First-principles data

compound & symmetry & case & theory & remark & result \\
\hline
tetragonal BaTiO3 & - & W_Ba defect & r2SCAN & the perfect host is probably unstable at 0 K & Q_Bader(W), q = +4 3.06 e; Q_Bader(W), q = +3 2.67 e; Q_Bader(W), q = +2 2.32 e \\
InGaZnO4 & P2/m, no. 10 & Zn_In defect, cation-ordered structure, In site coordinated by 6 O, average distance 2.19 Å, total magnetic moment 1 μB for q = 0 and 0 μB for q = -1, metastable configuration for q = -1 & HSE06 & - & transition level ε(0/−) measured from the VBM 0.54 eV; transition level ε(0/−) measured down from the CBM 2.48 eV \\